Calculated properties

When the Br interstitial in Se5Sn (#12) is calculated with the study of a defect (r²SCAN+rVV10, against HSE06's band edges), the defect's formation energy in mid-gap, under the growth that favours it is 0.31 eV and the interstitial's formation energy in mid-gap, from its element is -0.77 eV.
When a neutral La vacancy in Ag4La3Si4 (#71) (μ_La at the La-rich limit) is calculated with r2SCAN, the formation energy is 4.57 eV.
We ran r²SCAN+U+rVV10 on CoO6Pt3 (#65) and found that its volume is 11.1 Å³ per atom.
We ran RPA, on RPBE's structures on the (001) facet of Ga9Ru5Y2 (#139) and found that its adsorption energy of CO in the RPA is -2.42 eV.
When CaAl2Si2 (I4/mmm) is calculated with r2SCAN, the formation energy is -0.24 eV per atom.
We ran r2SCAN on the (11-2) facet of Cd7Cu16GeS8Se24Si8 (#8) and found that its surface energy is 0.42 J/m².
We ran r2SCAN on CuIr6O36Sc17 (#1) and found that its shear modulus is 63 GPa and its Young's modulus is 169 GPa.
When a neutral O vacancy in 1T-Li2NiO2 (μ_O at the O-rich limit) is calculated with r²SCANh, the formation energy is 5.92 eV.
We ran HSE06 on half-Heusler AuSnY and found that its calculated least direct gap is 1.45 eV and its calculated band gap with spin-orbit coupling is 0.00 eV.
When TlLaTe2 (R-3m) (elements: metals) is calculated with r²SCAN+rVV10, the energy of the cheapest swap of two unlike atoms is 0.96 eV.
We ran r2SCAN on CdMg3S4 (#215) and found that its density is 2.79 g/cm³, its energy above competing phases is 24 meV/atom and its cohesive energy is 3.69 eV/atom.
We ran r²SCAN+rVV10 on Sr2MnAs2 (Cmc21) and found that its density is 4.59 g/cm³, its energy above competing phases is 30 meV/atom and its cohesive energy is 3.85 eV/atom.
We ran r2SCAN on the F interstitial in GdO2Y (#194) and found that its change of the cell's net moment with one F atom added is 1 μB.
We ran r²SCAN+rVV10 on CrCuP2Se6 (#15) and found that its barrier to sliding is 1.21 meV/Å² and its barrier to sliding, at the harder gap if there are two is 1.21 meV/Å².
We ran HSE06 on CaO8V2Zr (#15) and found that its calculated least direct gap is 4.24 eV.
We ran r2SCAN on a neutral Cd vacancy in As2CdSr2 (#36) (μ_Cd at the Cd-rich limit) and found that its formation energy is 2.28 eV.